Formula  Case  Method  Nonlocal dispersion term of the adsorption energy [eV]
SiCl2/α-Al2O3(0001) adsorption system, bare surface  coverage 0.73 per nm², reacted: split into Si (on O) and 2 × Cl (on Al), 2 Si-Cl bonds opened  r²SCAN+rVV10  -0.31